{"formula": "Al₃GaP₃As", "sg": "Pm, #6", "xc": "PET-OMat-S (machine-learned potential)", "ΔEf [eV/atom]": -0.54}
{"formula": "C12H12Br2Cl2AuN2", "sg": "P-1", "xc": "rVV10", "ΔEf [eV/atom]": -0.16}
{"formula": "TiNbSe (titanium niobium selenide)", "sg": "P4/nmm, #129", "xc": "LDA", "remark": "doubtful: it includes the strain energy of another functional's geometry", "ΔEf [eV/atom]": -0.79}
{"formula": "Fe-Pt compound FePt₂", "sg": "I4₁/amd, #141", "xc": "OFR2", "remark": "not the ground state; doubtful: it includes the strain energy of another functional's geometry", "ΔEf [eV/atom]": -0.17}